First-principles data

According to DFT-PBEsol, Ca on the Sr site (CaSr) in tetragonal strontium iridium gold carbide Sr2IrAuC in P4/mmm (1 in 12) has a density of states within about 0.4 eV of the Fermi energy of 0.351 states/eV per atom.
According to DFT (r2SCAN), Zn substituting for Ga (4-fold site) in YAu2Ga2 in Cmme (1 in 12) has a density of states within about 0.4 eV of the Fermi energy of 0.407 states/eV per atom.